Simulation summary

trigonal elemental selenium, -1.5% uniaxial strain along [11-20] | PBE+D3(BJ) | effective mass of electrons: 0.09 mₑ
trigonal NbWSSe3 (P3m1, #156), +1% biaxial strain in the (0001) plane, other dimensions held | PBE+D3(BJ) | mean nearest-neighbour distance: 2.529 angstrom | shortest center-to-vertex distance in the Se coordination polyhedron: 2.558 angstrom | d_max from Se to its first coordination shell: 2.581 angstrom
monoclinic GaAl2As3 (Cm, #8), Cm order with 44% unlike pairs | MACE-MPA-0 (machine-learned potential) | average volume per atom: 23.5 A^3/atom
trigonal Al3P2As (P3m1, #156) | PET-MAD-S 1.6 (machine-learned potential) | elastic stiffness c44: 39.55 GPa
orthorhombic LaCoO2Se (Pmm2, #25) | r2SCAN | average DOS within approximately ±0.2 eV of the Fermi level: 0.447 states/eV per atom
rock-salt ScN (Fm-3m) | LDA | average DOS within approximately ±0.2 eV of the Fermi level: 0.035 states/eV per atom | VRH shear modulus G: 172.1 GPa | Young's modulus E in the Hill approximation: 409.7 GPa | elastic stiffness c11: 445.9 GPa | elastic stiffness c12: 108.0 GPa | elastic stiffness c44: 174.2 GPa
monoclinic Ti3MoSi4 (Pm, #6) | r²SCAN+rVV10 | average DOS within approximately ±0.2 eV of the Fermi level: 0.529 states/eV per atom
orthorhombic NdCo2Cd10 (Cmcm, #63) | PBE | average volume per atom: 20.9 A^3/atom